formula  symmetry  case  functional  remark  result
α-Al2O3  R-3c  N on O's site next to Zr on Al's site, charge +1, spin 1/2, about C1 symmetry, nucleus: O with 4 Al at 1.87 to 2.00 Å, 2.73 Å from the atom with the most spin  PBEsol on HSE06 geometries  -  isotropic ¹⁷O hyperfine coupling a -3.38 MHz; axial ¹⁷O hyperfine coupling b (A∥ = a + 2b) -4.77 MHz; quadrupole coupling eQVzz/h of ¹⁷O 2.01 MHz; net spin on the atom (in its Voronoi cell) 0.028 electrons
baddeleyite (ZrO2)  -  point defect Ni_Zr, charge -1, spin 1/2, about C1 symmetry, nucleus: O with 3 Zr at 2.10 to 2.21 Å and 1 Ni at 2.17 Å, 2.17 Å from the atom with the most spin  HSE06 hybrid DFT  -  isotropic ¹⁷O hyperfine coupling a -45.6 MHz; axial ¹⁷O hyperfine coupling b (A∥ = a + 2b) -10.0 MHz; quadrupole coupling eQVzz/h of ¹⁷O -1.61 MHz; field-gradient asymmetry η 0.24; net spin on the atom (in its Voronoi cell) 0.057 electrons; net s spin on the atom (in its PAW sphere) 0.005 electrons
orthorhombic HfO2  Pca21, #29  N_O–Zr_Hf, charge 0, spin 1/2, on the O site with 3 Hf at a mean 2.10 Å, about C1 symmetry, nucleus: O with 4 Hf at 2.12 to 2.26 Å, 2.8 Å from the atom with the most spin  HSE06 hybrid DFT  the electron may be partly the host's own  isotropic ¹⁷O hyperfine coupling a -8.73 MHz; axial ¹⁷O hyperfine coupling b (A∥ = a + 2b) -4.22 MHz; quadrupole coupling eQVzz/h of ¹⁷O -1.13 MHz; field-gradient asymmetry η 0.66; net spin on the atom (in its Voronoi cell) 0.025 electrons; net s spin on the atom (in its PAW sphere) 0.001 electrons